According to r2SCAN, tetragonal La3Ta2N5S2 (No. 139) has a mean electron effective mass of 0.21 m_e.
According to r2SCAN+rVV10, (NH3OH)C3H2O2N9 (P1) has a mean electron effective mass of 8.90 m_e.
At the r2SCAN+rVV10 level, CsCuCl2F (Fmmm) shows a mean electron effective mass of 0.86 m_e.
At the r2SCAN level, trigonal CsRbPdF6 (No. 156) shows a mean electron effective mass of 9.50 m_e.
At the r2SCAN+rVV10 level, triclinic KRhH2Cl8 (No. 2) shows a mean electron effective mass of 4.60 m_e.
According to r2SCAN, tetragonal Ca3CdS4 (No. 123) has a mean electron effective mass of 0.36 m_e.
According to r2SCAN+rVV10, hexagonal NaCaSb (No. 189) has a mean electron effective mass of 0.35 m_e.
At the r2SCAN+rVV10 level, cubic FeC4PH12Br4 (No. 216) shows a mean electron effective mass of 20.00 m_e.
At the r2SCAN level, tetragonal K7Au3O2 (No. 139) shows a mean electron effective mass of 0.59 m_e.
According to r2SCAN+rVV10, CsCdIBr2 (P21/m) has a mean electron effective mass of 0.47 m_e.
According to r2SCAN+rVV10, tetragonal NaAcS2 (No. 141) has a mean electron effective mass of 0.72 m_e.
At the r2SCAN+rVV10 level, monoclinic Rb3AcPu2Te6 (No. 12) shows a mean electron effective mass of 12.00 m_e.
At the r2SCAN level, orthorhombic NaMnS2 (No. 31) shows a mean electron effective mass of 1.00 m_e.
At the r2SCAN level, cubic Mg6SiO8 (No. 225) shows a mean electron effective mass of 0.40 m_e.
At the r2SCAN level, monoclinic K2CuH2F8 (No. 14) shows a mean electron effective mass of 48.00 m_e.
According to r2SCAN, monoclinic Cs2H6TeO6Cl2 (No. 14) has a mean electron effective mass of 0.92 m_e.
At the r2SCAN+rVV10 level, monoclinic C4H16Ga2MnN4S4 (No. 15) shows a mean electron effective mass of 7.50 m_e.
According to r2SCAN+rVV10, monoclinic C4H4N8O2 (No. 14) has a mean electron effective mass of 6.30 m_e.
According to r2SCAN+rVV10, monoclinic zinc selenite (No. 12) has a mean electron effective mass of 0.71 m_e.
According to r2SCAN+rVV10, monoclinic Tl3Pr2TbS6 (No. 12) has a mean electron effective mass of 0.99 m_e.
At the r2SCAN+rVV10 level, tetragonal In2AlAs3 (No. 119) shows a mean electron effective mass of 0.07 m_e.
According to r2SCAN+rVV10, monoclinic difluorochlorine(III) tetrafluoroborate (No. 14) has a mean electron effective mass of 9.30 m_e.
According to r2SCAN, orthorhombic rubidium stannate (No. 63) has a mean electron effective mass of 0.41 m_e.
According to r2SCAN, SrAu2P4 (Fddd) has a mean electron effective mass of 0.38 m_e.
According to r2SCAN, cubic cobalt phosphosulphide (No. 198) has a mean electron effective mass of 3.30 m_e.
According to r2SCAN, CaGdAgS3 (C2/m) has a mean electron effective mass of 0.47 m_e.
According to r2SCAN+rVV10, triclinic Rb2PbGeCl6 (No. 1) has a mean electron effective mass of 0.30 m_e.
According to r2SCAN+rVV10, triclinic C15H9NO3 (No. 2) has a mean electron effective mass of 9.90 m_e.
According to r2SCAN+rVV10, rhombohedral CsBiIn2Br6 (No. 146) has a mean electron effective mass of 1.30 m_e.
According to r2SCAN+U, monoclinic Li5Co3O8 (No. 12) has a mean electron effective mass of 31.00 m_e.
At the r2SCAN level, Bi2(SO4)3 (P21/c) shows a mean electron effective mass of 2.20 m_e.
At the r2SCAN+rVV10 level, rhombohedral RbPrSe2 (No. 166) shows a mean electron effective mass of 0.53 m_e.